HSE06 on r2SCAN geometries gives a Ga atom (neighbours O at 1.82, 1.86, 1.86 and 1.91 Å; nearest metal Zn at 2.82 Å; 2.09 Å from the defect) at an O vacancy (charge +1; the missing O was bonded to 2 Ga and 1 Zn; nearest metals Ga at 1.6 Å, Zn at 1.8 Å, Ga at 2.1 Å, Zn at 3.4 Å and Zn at 3.4 Å) in amorphous GaZnO_x (Ga/Zn = 1/5) (remark: not checked against measurements; a learned potential made the glass; this method's Ga and In couplings were 30 to 70% too small in two measured radicals; the isotropic part lacks core polarization; this form is never the stable one in HSE06) an isotropic ⁶⁹Ga hyperfine coupling of -29.7 MHz, a principal ⁶⁹Ga hyperfine value (smallest in size) of -29.3 MHz, a principal ⁶⁹Ga hyperfine value (middle in size) of -29.7 MHz and a principal ⁶⁹Ga hyperfine value (largest in size) of -30.1 MHz. HSE06 on r2SCAN geometries predicts that a Ga atom (neighbours O at 1.85, 1.85, 1.88 and 1.90 Å; nearest metal Ga at 3.00 Å; 2.34 Å from the defect) at an O vacancy holding one H (charge 0; as H on metal; the missing O was bonded to 1 In and 3 Ga; nearest metals Ga at 1.9 Å, Ga at 2.1 Å, In at 2.3 Å, Ga at 2.3 Å and In at 3.5 Å) in amorphous InGaO_x (In/Ga = 1/5) (remark: not checked against measurements; a learned potential made the glass; it may ionize in a larger cell; this method's Ga and In couplings were 30 to 70% too small in two measured radicals; the isotropic part lacks core polarization; this form is never the stable one in HSE06) has an isotropic ⁶⁹Ga hyperfine coupling of 74.6 MHz, a principal ⁶⁹Ga hyperfine value (smallest in size) of 68.9 MHz, a principal ⁶⁹Ga hyperfine value (middle in size) of 69.4 MHz and a principal ⁶⁹Ga hyperfine value (largest in size) of 85.6 MHz. r²SCAN gives a Ga atom (neighbours O at 1.83, 1.87, 1.88 and 1.88 Å; nearest metal Ga at 2.92 Å; 4.43 Å from the defect) at an O vacancy (charge +1; the missing O was bonded to 2 In and 1 Zn; nearest metals In at 1.9 Å, In at 1.9 Å, Zn at 2.9 Å, Zn at 3.4 Å and Ga at 3.6 Å) in am-InGaZnO4 (remark: not checked against measurements; a learned potential made the glass; this method's Ga and In couplings were 30 to 70% too small in two measured radicals; the isotropic part lacks core polarization; this form is never the stable one in HSE06) an isotropic ⁶⁹Ga hyperfine coupling of 23.2 MHz, a principal ⁶⁹Ga hyperfine value (smallest in size) of 20.4 MHz, a principal ⁶⁹Ga hyperfine value (middle in size) of 21.0 MHz and a principal ⁶⁹Ga hyperfine value (largest in size) of 28.3 MHz. r²SCAN gives a Ga atom (neighbours O at 1.82, 1.85 and 1.86 Å; nearest metal Zn at 2.97 Å; 2.07 Å from the defect) with the most spin in its sphere at an O vacancy holding two H (charge +1; as one H on metal and a hydroxyl; the missing O was bonded to 2 Ga and 2 Zn; nearest metals Zn at 1.7 Å, Ga at 1.9 Å, Ga at 2.3 Å, Zn at 2.5 Å and Ga at 3.4 Å) in amorphous mixed oxide of indium, gallium and zinc in the atomic proportions 1:3:2 (remark: not checked against measurements; a learned potential made the glass; it may ionize in a larger cell; this method's Ga and In couplings were 30 to 70% too small in two measured radicals; the isotropic part lacks core polarization; this form is never the stable one in HSE06) an isotropic ⁶⁹Ga hyperfine coupling of 1250 MHz, a principal ⁶⁹Ga hyperfine value (smallest in size) of 1196 MHz, a principal ⁶⁹Ga hyperfine value (middle in size) of 1197 MHz and a principal ⁶⁹Ga hyperfine value (largest in size) of 1359 MHz. r²SCAN predicts that a Ga atom (neighbours O at 1.85, 1.85, 1.88 and 1.90 Å; nearest metal Ga at 2.95 Å; 4.99 Å from the defect) at an O vacancy (charge +1; the missing O was bonded to 3 Ga; nearest metals Ga at 1.7 Å, Ga at 2.1 Å, Ga at 2.4 Å, Ga at 3.2 Å and Ga at 3.4 Å) in amorphous Ga2O3 (remark: not checked against measurements; a learned potential made the glass; this method's Ga and In couplings were 30 to 70% too small in two measured radicals; the isotropic part lacks core polarization; this form is never the stable one in HSE06) has an isotropic ⁶⁹Ga hyperfine coupling of 117 MHz, a principal ⁶⁹Ga hyperfine value (smallest in size) of 114 MHz, a principal ⁶⁹Ga hyperfine value (middle in size) of 114 MHz and a principal ⁶⁹Ga hyperfine value (largest in size) of 122 MHz. HSE06 on r2SCAN geometries predicts that a Ga atom (neighbours O at 1.81, 1.83, 1.86 and 1.88 Å; nearest metal Ga at 3.00 Å; 4.43 Å from the defect) at an O vacancy (charge +1; the missing O was bonded to 3 Ga; nearest metals Ga at 1.9 Å, Ga at 2.3 Å, Zn at 2.8 Å, Ga at 3.0 Å and Zn at 3.4 Å) in amorphous GaZnO_x (Ga/Zn = 1/1) (remark: not checked against measurements; a learned potential made the glass; this method's Ga and In couplings were 30 to 70% too small in two measured radicals; the isotropic part lacks core polarization; this form is never the stable one in HSE06) has an isotropic ⁶⁹Ga hyperfine coupling of 95.0 MHz, a principal ⁶⁹Ga hyperfine value (smallest in size) of 92.0 MHz, a principal ⁶⁹Ga hyperfine value (middle in size) of 93.0 MHz and a principal ⁶⁹Ga hyperfine value (largest in size) of 101 MHz. LAK on r2SCAN geometries predicts that a Ga atom (neighbours O at 1.80, 1.84 and 1.87 Å; nearest metal Zn at 2.89 Å; 1.73 Å from the defect) with the most spin in its sphere at an O vacancy (charge +1; the missing O was bonded to 2 Ga and 1 Zn; nearest metals Ga at 1.7 Å, Zn at 1.9 Å, Zn at 2.5 Å, Ga at 3.2 Å and Zn at 3.6 Å) in amorphous GaZnO_x (Ga/Zn = 1/2) (remark: not checked against measurements; a learned potential made the glass; the isotropic part lacks core polarization; this form is never the stable one in HSE06) has an isotropic ⁶⁹Ga hyperfine coupling of 1407 MHz, a principal ⁶⁹Ga hyperfine value (smallest in size) of 1339 MHz, a principal ⁶⁹Ga hyperfine value (middle in size) of 1339 MHz and a principal ⁶⁹Ga hyperfine value (largest in size) of 1542 MHz. r²SCAN predicts that a Ga atom (neighbours O at 1.85, 1.87, 1.88 and 1.95 Å; nearest metal Ga at 2.93 Å; 5.34 Å from the defect) at an O vacancy (charge +1; the missing O was bonded to 3 Ga; nearest metals Ga at 1.8 Å, Ga at 2.4 Å, Ga at 2.8 Å, Ga at 2.9 Å and Ga at 3.1 Å) in amorphous mixed oxide of indium, gallium and zinc in the atomic proportions 1:4:1 (remark: not checked against measurements; a learned potential made the glass; this method's Ga and In couplings were 30 to 70% too small in two measured radicals; the isotropic part lacks core polarization; this form is never the stable one in HSE06) has an isotropic ⁶⁹Ga hyperfine coupling of 54.8 MHz, a principal ⁶⁹Ga hyperfine value (smallest in size) of 53.1 MHz, a principal ⁶⁹Ga hyperfine value (middle in size) of 53.3 MHz and a principal ⁶⁹Ga hyperfine value (largest in size) of 58.0 MHz. r²SCAN predicts that a Ga atom (neighbours O at 1.82, 1.83 and 1.84 Å; nearest metal Ga at 2.80 Å; 1.68 Å from the defect) at an O vacancy holding one H (charge 0; as H on metal; the missing O was bonded to 2 Ga and 1 Zn; nearest metals Ga at 1.7 Å, Ga at 1.8 Å, Zn at 2.4 Å, Ga at 2.9 Å and Ga at 3.1 Å) in amorphous GaZnO_x (Ga/Zn = 5/1) (remark: not checked against measurements; a learned potential made the glass; this method's Ga and In couplings were 30 to 70% too small in two measured radicals; the isotropic part lacks core polarization; this form is never the stable one in HSE06) has an isotropic ⁶⁹Ga hyperfine coupling of 520 MHz, a principal ⁶⁹Ga hyperfine value (smallest in size) of 466 MHz, a principal ⁶⁹Ga hyperfine value (middle in size) of 472 MHz and a principal ⁶⁹Ga hyperfine value (largest in size) of 623 MHz. HSE06 on r2SCAN geometries gives a Ga atom (neighbours O at 1.85, 1.89, 1.92 and 2.24 Å; H at 1.65 Å; nearest metal Ga at 2.88 Å; 1.65 Å from the defect) at an O vacancy holding one H (charge 0; as H on metal; the missing O was bonded to 3 Ga; nearest metals Ga at 1.7 Å, Ga at 1.7 Å, Ga at 2.0 Å, Ga at 3.3 Å and Zn at 3.4 Å) in amorphous Ga-Zn oxide (Ga:Zn = 2:1) (remark: not checked against measurements; a learned potential made the glass; this method's Ga and In couplings were 30 to 70% too small in two measured radicals; the isotropic part lacks core polarization; this form is never the stable one in HSE06) an isotropic ⁶⁹Ga hyperfine coupling of 428 MHz, a principal ⁶⁹Ga hyperfine value (smallest in size) of 408 MHz, a principal ⁶⁹Ga hyperfine value (middle in size) of 411 MHz and a principal ⁶⁹Ga hyperfine value (largest in size) of 465 MHz. HSE06 on r2SCAN geometries gives a Ga atom (neighbours O at 1.81, 1.85 and 1.97 Å; nearest metal Ga at 2.87 Å; 1.75 Å from the defect) with the most spin in its sphere at an O vacancy (charge +1; the missing O was bonded to 1 In and 2 Ga; nearest metals Ga at 1.7 Å, In at 2.0 Å, Ga at 2.4 Å, Zn at 2.7 Å and Ga at 3.6 Å) in amorphous mixed oxide of indium, gallium and zinc in the atomic proportions 1:2:1 (remark: not checked against measurements; a learned potential made the glass; this method's Ga and In couplings were 30 to 70% too small in two measured radicals; the isotropic part lacks core polarization; this form is never the stable one in HSE06) an isotropic ⁶⁹Ga hyperfine coupling of 1525 MHz, a principal ⁶⁹Ga hyperfine value (smallest in size) of 1462 MHz, a principal ⁶⁹Ga hyperfine value (middle in size) of 1465 MHz and a principal ⁶⁹Ga hyperfine value (largest in size) of 1649 MHz. HSE06 on r2SCAN geometries predicts that a Ga atom (neighbours O at 1.83, 1.83 and 1.87 Å; nearest metal Zn at 2.88 Å; 1.66 Å from the defect) with the most spin in its sphere at an O vacancy (charge +1; the missing O was bonded to 1 Ga and 2 Zn; nearest metals Ga at 1.7 Å, Zn at 1.9 Å, Zn at 2.8 Å, Ga at 3.3 Å and Zn at 3.4 Å) in amorphous mixed oxide of indium, gallium and zinc in the atomic proportions 1:1:4 (remark: not checked against measurements; a learned potential made the glass; this method's Ga and In couplings were 30 to 70% too small in two measured radicals; the isotropic part lacks core polarization; this form is never the stable one in HSE06) has an isotropic ⁶⁹Ga hyperfine coupling of 1305 MHz, a principal ⁶⁹Ga hyperfine value (smallest in size) of 1237 MHz, a principal ⁶⁹Ga hyperfine value (middle in size) of 1239 MHz and a principal ⁶⁹Ga hyperfine value (largest in size) of 1437 MHz. r²SCAN predicts that a Ga atom (neighbours O at 1.85, 1.87 and 1.91 Å; H at 1.85 Å; nearest metal Ga at 2.72 Å; 1.8 Å from the defect) at an O vacancy holding one H (charge 0; as H on metal; the missing O was bonded to 1 Ga and 3 Zn; nearest metals Ga at 1.8 Å, Zn at 1.9 Å, Zn at 2.4 Å, Zn at 2.7 Å and Ga at 2.9 Å) in amorphous mixed oxide of indium, gallium and zinc in the atomic proportions 1:3:6 (remark: not checked against measurements; a learned potential made the glass; it may ionize in a larger cell; this method's Ga and In couplings were 30 to 70% too small in two measured radicals; the isotropic part lacks core polarization; this form is never the stable one in HSE06) has an isotropic ⁶⁹Ga hyperfine coupling of 1007 MHz, a principal ⁶⁹Ga hyperfine value (smallest in size) of 972 MHz, a principal ⁶⁹Ga hyperfine value (middle in size) of 976 MHz and a principal ⁶⁹Ga hyperfine value (largest in size) of 1071 MHz. LAK on r2SCAN geometries gives a Ga atom (neighbours O at 1.89, 1.91, 1.92, 1.95 and 1.96 Å; nearest metal Ga at 2.93 Å; 4.8 Å from the defect) at an O vacancy (charge +1; the missing O was bonded to 1 In and 3 Ga; nearest metals Ga at 1.8 Å, Ga at 1.8 Å, Ga at 2.3 Å, In at 2.8 Å and Ga at 3.1 Å) in amorphous InGaO_x (In/Ga = 1/2) (remark: not checked against measurements; a learned potential made the glass; the isotropic part lacks core polarization; this form is never the stable one in HSE06) an isotropic ⁶⁹Ga hyperfine coupling of 41.1 MHz, a principal ⁶⁹Ga hyperfine value (smallest in size) of 39.0 MHz, a principal ⁶⁹Ga hyperfine value (middle in size) of 39.2 MHz and a principal ⁶⁹Ga hyperfine value (largest in size) of 45.2 MHz.